Q: What does LDA give for a neutral Al-site vacancy in AlSb (P3m1) (-0.75% biaxial strain in the (0001) plane, 36-atom supercell) (remark: doubtful)?
A: The net spin moment of the cell is 0.002 μB and the largest spin moment on one atom is 0.000 μB.

Task: estimate the PBE result for Nb substituting for Zr in ZrSiC2 (R3m) (1 in 7) (remark: doubtful: it includes the strain energy of another functional's geometry).
Answer: substitution energy 0.3 eV

Task: estimate the PBEsol result for the neutral N interstitial in Al3NiPt (Cm) (-0.5% biaxial strain in the (11-20) plane, 30-atom supercell).
Answer: largest shift of a host atom 0.299 Å

Q: What does PBEsol give for Ir4Mo2NbTaSi4 (Pm)?
A: The density of states within about 0.4 eV of the Fermi level is 0.528 states/eV per atom, the spin polarisation near the Fermi level is 1.81 %, the largest spin moment on one atom is 0.344 μB and the energy of mixing from TaMoIr2Si2 and NbMoIr2Si2 in the Pmc21 structure is -0.381 meV/atom.